ZrOSe in F-43m
functional: DFT (PBE)
formation energy per atom: -1.46 eV/atom